Computed values

According to HSE06-D3(BJ)//r2SCAN+rVV10, the reaction Hf* + 4 F* + 2 HCl(g) → Hf vacancy + HfF2Cl2(g) + 2 HF(g) at a top Hf atom (originally bonded to 6 F; already out on the surface, 6.3 Å from its lattice site) on F-covered monoclinic HfO2(-111), 18.3 F atoms/nm² (in a rebuilt form of the surface, 1.31 nm² cell) (remark: r2SCAN+rVV10 missed its lab check on which materials etch; the surface has many rebuilt forms, and lower ones may exist; the surface is metastable, as it has a lower form) has an overall reaction energy per atom removed of 2.71 eV.

According to ωB97M-V//r2SCAN+rVV10, the reaction Al* + 3 F* + NMe3(g) → Al vacancy + AlF3(NMe3)(g) at a top Al atom (originally bonded to 6 F) on α-AlF3(01-12) at its sixfold-coordinated site (1.92 nm² cell) (remark: not checked against measurements) has an overall reaction energy per atom removed of 3.46 eV.

At the rev-vdW-DF2//r2SCAN+rVV10 level, the etch reaction GaF3(s) + 3 H(Me2amd)(g) → Ga(Me2amd)3(g) + 3 HF(g) (Me2amd = N,N'-dimethylacetamidinate) of GaF3 in its bulk form (R-3c) (remark: only r2SCAN+rVV10 has a lab check's verdict) shows an overall reaction energy per atom removed of 2.32 eV.

According to RPBE//r2SCAN+rVV10, the reaction Hf* + 4 F* + 3 HCOOH(g) → HfF(HCOO)3(g) + 3 HF(g) at the added Hf atom (originally bonded to 6 F) on HfF4(100) with an extra HfF4 formula unit (1.52 nm² cell) (remark: r2SCAN+rVV10 missed its lab check on which materials etch) has an overall reaction energy per atom removed of 1.06 eV.

At the rev-vdW-DF2//r2SCAN+rVV10 level, the etch reaction CaO(s) + 2 Htfac(g) → Ca(tfac)2(g) + H2O(g) (tfac = trifluoroacetylacetonate) of bulk CaO (Fm-3m) (remark: only r2SCAN+rVV10 has a lab check's verdict) shows an overall reaction energy per atom removed of 0.04 eV.

At the HSE06-D3(BJ)//r2SCAN+rVV10 level, the reaction Ni* + 2 Cl* + 2 NH3(g) → Ni vacancy + Ni(NH2)2(g) + 2 HCl(g) at a top Ni atom (originally bonded to 5 Cl) on NiCl2(10-14) (1.44 nm² cell) (remark: r2SCAN+rVV10 missed its lab check on which materials etch; another spin state is close in energy) shows an overall reaction energy per atom removed of 5.43 eV.

According to r2SCAN+rVV10, the reaction Sr* + 2 F* + 2 HBr(g) → Sr vacancy + SrBr2(g) + 2 HF(g) at a top Sr atom (originally bonded to 7 F) on SrF2(111) slab (1.29 nm² cell) (remark: this method missed its lab check on which materials etch) has an overall reaction energy per atom removed of 5.98 eV.

According to RPBE//r2SCAN+rVV10, the etch reaction ScF3(s) + 2 C2H6(g) → ScF(C2H5)2(g) + 2 HF(g) of bulk ScF3 (Pm-3m) (remark: only r2SCAN+rVV10 has a lab check's verdict) has an overall reaction energy per atom removed of 7.78 eV.

At the ωB97M-V//r2SCAN+rVV10 level, the reaction Sn* + 4 F* + 2 Zn(C2H5)2(g) → Sn vacancy + SnF2(C2H5)2(g) + 2 ZnF(C2H5)(g) at a top Sn atom (originally bonded to 6 F) on SnF4(001) slab (1.65 nm² cell) (remark: r2SCAN+rVV10 missed its lab check on which materials etch) shows an overall reaction energy per atom removed of 2.70 eV.

At the r2SCAN+rVV10 level, the reaction Hf* + 4 F* + 2 SiH4(g) → Hf vacancy + HfH2F2(g) + 2 SiH3F(g) at a top Hf atom (originally bonded to 6 F) on HfOF2 in the amorphous phase (1.39 nm² cell) (remark: this method missed its lab check on which materials etch; one site of one small amorphous model) shows an overall reaction energy per atom removed of 5.14 eV.

At the HSE06-D3(BJ)//r2SCAN+rVV10 level, the reaction Mg* + 2 F* + 2 iPrOH(g) → Mg vacancy + Mg(OiPr)2(g) + 2 HF(g) at a top Mg atom (originally bonded to 5 F) on MgF2(110) slab (1.58 nm² cell) (remark: r2SCAN+rVV10 missed its lab check on which materials etch) shows an overall reaction energy per atom removed of 7.22 eV.

At the ωB97M-V//r2SCAN+rVV10 level, the reaction Al* + 3 F* + NH3(g) → Al vacancy + AlF2(NH2)(g) + HF(g) at a top Al atom (originally bonded to 3 F and 3 O) on fluorine-passivated α-Al2O3(0001) with 10.2 fluorine atoms per nm² (in a rebuilt form of the surface, 1.37 nm² cell) (remark: r2SCAN+rVV10 missed its lab check on which materials etch; the surface has many rebuilt forms, and lower ones may exist) shows an overall reaction energy per atom removed of 5.48 eV.